First-principles data

At the binary-encounter-Bethe (BEB) theory on Hartree-Fock orbitals with an ωB97M-V threshold level, gaseous MnMe (name: methylmanganese) (remark: not checked against measurements; Hartree-Fock's electronic state may differ from DFT's; a ground state's spin is unsure) shows a peak total electron-impact ionization cross section of 7.32 Å² and an electron energy at the peak of the ionization cross section of 64 eV.
At the binary-encounter-Bethe (BEB) theory on Hartree-Fock orbitals with an ωB97M-V threshold level, gaseous Cp (name: cyclopentadienyl radical) shows a peak total electron-impact ionization cross section of 10.7 Å².
At the binary-encounter-Bethe (BEB) theory on Hartree-Fock orbitals with an ωB97M-V threshold level, gaseous AlMe(tBu) (name: (tert-butyl)(methyl)aluminium) (remark: not checked against measurements) shows a peak total electron-impact ionization cross section of 17.5 Å² and an electron energy at the peak of the ionization cross section of 68 eV.
According to binary-encounter-Bethe (BEB) theory on Hartree-Fock orbitals with an ωB97M-V threshold, gaseous Sn(SH)3 (name: tris(sulfanyl)tin) (remark: not checked against measurements) has a peak total electron-impact ionization cross section of 15.8 Å² and an electron energy at the peak of the ionization cross section of 59 eV.
At the binary-encounter-Bethe (BEB) theory on Hartree-Fock orbitals with an ωB97M-V threshold level, gaseous RuMe4 (name: tetramethylruthenium) (remark: not checked against measurements; Hartree-Fock's electronic state may differ from DFT's; may be too high, from the shift of the highest orbital) shows a peak total electron-impact ionization cross section of 20.1 Å² and an electron energy at the peak of the ionization cross section of 70 eV.
At the binary-encounter-Bethe (BEB) theory on Hartree-Fock orbitals with an ωB97M-V threshold level, gaseous BF(NH3) (name: amminefluoroboron) (remark: not checked against measurements) shows a peak total electron-impact ionization cross section of 5.92 Å² and an electron energy at the peak of the ionization cross section of 82 eV.
At the binary-encounter-Bethe (BEB) theory on Hartree-Fock orbitals with an ωB97M-V threshold level, gaseous GeH2(PH3) (name: dihydrido(phosphine)germanium) (remark: not checked against measurements) shows a peak total electron-impact ionization cross section of 9.83 Å² and an electron energy at the peak of the ionization cross section of 55 eV.
At the binary-encounter-Bethe (BEB) theory on Hartree-Fock orbitals with an ωB97M-V threshold level, gaseous GeF(NH2) (name: amidofluorogermanium) (remark: not checked against measurements) shows a peak total electron-impact ionization cross section of 6.44 Å² and an electron energy at the peak of the ionization cross section of 81 eV.
At the binary-encounter-Bethe (BEB) theory on Hartree-Fock orbitals with an ωB97M-V threshold level, gaseous CoCl(NH2) (name: amidochlorocobalt) (remark: not checked against measurements; Hartree-Fock's electronic state may differ from DFT's) shows a peak total electron-impact ionization cross section of 8.64 Å² and an electron energy at the peak of the ionization cross section of 79 eV.
At the binary-encounter-Bethe (BEB) theory on Hartree-Fock orbitals with an ωB97M-V threshold level, gaseous MgFCl (name: chlorofluoromagnesium) (remark: not checked against measurements) shows a peak total electron-impact ionization cross section of 6.44 Å² and an electron energy at the peak of the ionization cross section of 74 eV.
According to binary-encounter-Bethe (BEB) theory on Hartree-Fock orbitals with an ωB97M-V threshold, gaseous Te(SMe)2 (name: bis(methanethiolato)tellurium) (remark: not checked against measurements) has a peak total electron-impact ionization cross section of 18.3 Å² and an electron energy at the peak of the ionization cross section of 62 eV.
According to binary-encounter-Bethe (BEB) theory on Hartree-Fock orbitals with an ωB97M-V threshold, gaseous Ru(acac)2(CO)2 (name: bis(acetylacetonato)dicarbonylruthenium) (remark: not checked against measurements; Hartree-Fock's electronic state may differ from DFT's) has a peak total electron-impact ionization cross section of 37.0 Å² and an electron energy at the peak of the ionization cross section of 86 eV.